First-principles data

We ran PBE on HoAsS [Pnma] and found that its cell volume per atom is 20.6 Å³ per atom.
We ran r²SCAN on MnFePt₂ [I4/mmm] and found that its mass density is 14.54 g cm⁻³, its E_compound − E_competing phases is 24 meV/atom, its cohesive energy (E_coh) is 5.34 eV per atom and its electronic DOS g(EF) is 0.38 per eV per atom.
We ran r2SCAN+U on MnPdF₆ [P3̄1c] and found that its formation energy per atom is -2.09 eV per atom.
When Li₂MnFeO₄ [P2/m] is calculated with r2SCAN+U, the net magnetic moment μ is 0.00 μB/atom.
We ran r2SCAN+rVV10 on KVOF3 [Amm2] and found that its computed lowest direct bandgap is 2.12 eV.
When KCuAsO₄ [Cc] (metal: K) is calculated with r²SCAN, the cathodic limit vs. K is 2.75 V, the gravimetric potassium storage capacity in the initial reduction step is 39 mAh/g, the oxidation potential vs. K metal is 3.66 V and the gravimetric capacity from potassium released in the initial oxidation step is 55 mAh/g.
We ran r2SCAN+rVV10 on SrCuTeO₄ [Cc] and found that its net magnetic moment μ is 0.00 μB/atom.
When FeBr3 [R-3] is calculated with r2SCAN+U+rVV10, the net magnetic moment μ is 0.00 μB/atom.